We ran HSE06 hybrid DFT on the point defect Os_Si in 4H-carborundum (P63mc, No. 186) (4H polytype, charge +1, spin 1/2, on the quasi-cubic site of Si, about Cs symmetry, nucleus: C with 4 Si at 1.87 to 1.89 Å, 4.38 Å from the atom with the most spin, mean of 2 alike) and found that its ¹³C hyperfine A-tensor eigenvalue closest to zero is 1.26 MHz, its intermediate-magnitude principal value of the ¹³C hyperfine tensor is 1.36 MHz, its ¹³C hyperfine tensor eigenvalue with the largest absolute value is 3.92 MHz and its core polarisation term of the ¹³C isotropic HFCC is -0.77 MHz.